Computed values

Q: What does PET-OMat-S (machine-learned potential) give for the Tb2BiO2(100) surface in #139 (5.8 Å film)?
A: The surface energy is 0.9 J/m2.

Task: estimate the r2SCAN result for the (11-20) surface of CaCuSb in P63/mmc (4.4 Å film).
Answer: surface energy 0.9 J/m2

Q: What does HSE06 give for the ScHf2NiCu2Al3(010) surface in #38 (16.7 Å film) (remark: doubtful: it includes the strain energy of another functional's geometry)?
A: The surface energy is 2.2 J/m2.

Task: estimate the r2SCAN result for the MgHfIr2(110) surface in #123 (11.4 Å film).
Answer: surface energy 2.2 J/m2

Q: What does HSE06 give for the TaIr3(0001) surface in #166 (4.5 Å film) (remark: doubtful: it includes the strain energy of another functional's geometry)?
A: The surface energy is 2.9 J/m2.

Q: What does r2SCAN give for the Co5Al(10-10) surface in #189 (7.4 Å film)?
A: The surface energy is 2.5 J/m2.

Q: What does HSE06 give for the Ti3MoRh2(110) surface in #123 (6.6 Å film) (remark: doubtful: it includes the strain energy of another functional's geometry)?
A: The surface energy is 2.4 J/m2.

Task: estimate the PET-OMAD-S (machine-learned potential) result for the IrGe2(110) surface in #225 (16.7 Å film).
Answer: surface energy 1.1 J/m2